Simulation summary

With GGA-PBE, we obtain for orthorhombic CaCdZn₂O₄ (Amm2, No. 38) (remark: doubtful: it includes the strain energy of another functional's geometry) a mixing energy relative to CdZnO₂ and CaZnO₂ in the Cmmm structure of -2.039 meV/atom.